DFT results

DFT (r2SCAN) run on AsGeLa₄Te₂ (space group R3̄m, #166) finished: shear elastic modulus = 34 GPa, Young's modulus = 87 GPa
DFT (r2SCAN) run on CdHg₂S₃ (space group Cc, #9) finished: shear elastic modulus = 15 GPa, Young's modulus = 42 GPa
DFT (r2SCAN) run on Fe₂Rh₅Si (space group P4/mmm, #123) finished: shear elastic modulus = 75 GPa, Young's modulus = 201 GPa
r2SCAN+rVV10 run on Cu₂HgS₂SiTe₂ (space group C2, #5) finished: shear elastic modulus = 26 GPa, Young's modulus = 69 GPa
DFT (r2SCAN) run on CuKTe₃Zr (space group P2₁/m, #11) finished: shear elastic modulus = 11 GPa, Young's modulus = 30 GPa
DFT (r2SCAN) run on Ru2Si (space group Pnma) finished: shear elastic modulus = 111 GPa, Young's modulus = 293 GPa
DFT (r2SCAN) run on Hf₃N₄Sc₂ (space group P3̄m1, #164) finished: shear elastic modulus = 144 GPa, Young's modulus = 354 GPa
r2SCAN+rVV10 run on FMoO₄Tm (space group P2₁/c, #14) finished: shear elastic modulus = 46 GPa, Young's modulus = 120 GPa
r2SCAN+U run on BrCrCu₆O₈ (space group Fm3̄m, #225) finished: shear elastic modulus = 57 GPa, Young's modulus = 154 GPa
r2SCAN+rVV10 run on Mg₄STe₃ (space group R3m, #160) finished: shear elastic modulus = 14 GPa, Young's modulus = 38 GPa
r2SCAN+rVV10 run on Ag₂Se₂Te (space group C2/m, #12) finished: shear elastic modulus = 10 GPa, Young's modulus = 30 GPa
DFT (r2SCAN) run on Li₂O₆TeZr (space group R3, #146) finished: shear elastic modulus = 97 GPa, Young's modulus = 235 GPa
r2SCAN+rVV10 run on Se₂Te (space group P3̄m1, #164) finished: shear elastic modulus = 19 GPa, Young's modulus = 47 GPa
r2SCAN+U run on O₄Ti₂V (space group C2/m, #12) finished: shear elastic modulus = 89 GPa, Young's modulus = 223 GPa
DFT (r2SCAN) run on NiAs-type PtSn (space group P6₃/mmc, #194) finished: shear elastic modulus = 48 GPa, Young's modulus = 130 GPa
DFT (r2SCAN) run on BNaS₂ (space group R3̄c, #167) finished: shear elastic modulus = 7 GPa, Young's modulus = 18 GPa
r2SCAN+rVV10 run on MnNa₂S₄Sn (space group C2, #5) finished: shear elastic modulus = 15 GPa, Young's modulus = 37 GPa
r2SCAN+rVV10 run on Bi₂₅O₃₉Tl (space group P1, #1) finished: shear elastic modulus = 35 GPa, Young's modulus = 89 GPa
DFT (r2SCAN) run on As8Te3 (space group R-3m) finished: shear elastic modulus = 19 GPa, Young's modulus = 47 GPa
DFT (r2SCAN) run on CaMg2UN4 (space group I4/mmm) finished: shear elastic modulus = 98 GPa, Young's modulus = 242 GPa
r2SCAN+rVV10 run on CdHg₂Se₂Te (space group I4̄m2, #119) finished: shear elastic modulus = 13 GPa, Young's modulus = 35 GPa
r2SCAN+rVV10 run on BaZnO2 (space group P3121) finished: shear elastic modulus = 36 GPa, Young's modulus = 97 GPa
DFT (r2SCAN) run on B₃MnV (space group Cmcm, #63) finished: shear elastic modulus = 232 GPa, Young's modulus = 538 GPa
DFT (r2SCAN) run on N₂ScTi₂ (space group C2/m, #12) finished: shear elastic modulus = 115 GPa, Young's modulus = 288 GPa
r2SCAN+rVV10 run on Ca₃MgSe₄ (space group Pm3̄m, #221) finished: shear elastic modulus = 38 GPa, Young's modulus = 94 GPa
r2SCAN+U run on Ga₄O₉V₂ (space group C2/m, #12) finished: shear elastic modulus = 58 GPa, Young's modulus = 156 GPa
DFT (r2SCAN) run on Co₄Fe₅Ge (space group C2/m, #12) finished: shear elastic modulus = 109 GPa, Young's modulus = 273 GPa
r2SCAN+rVV10 run on Cs2SnTe5 (space group I4/mcm) finished: shear elastic modulus = 10 GPa, Young's modulus = 26 GPa
DFT (r2SCAN) run on Ag₂CdS₄Si (space group Pna2₁, #33) finished: shear elastic modulus = 16 GPa, Young's modulus = 44 GPa
DFT (r2SCAN) run on Li₃O₁₂Ta₄ (space group P1, #1) finished: shear elastic modulus = 80 GPa, Young's modulus = 195 GPa
DFT (r2SCAN) run on CuInS₄Zn₂ (space group Pmn2₁, #31) finished: shear elastic modulus = 31 GPa, Young's modulus = 82 GPa
r2SCAN+rVV10 run on BiScTe₃ (space group P2/m, #10) finished: shear elastic modulus = 18 GPa, Young's modulus = 46 GPa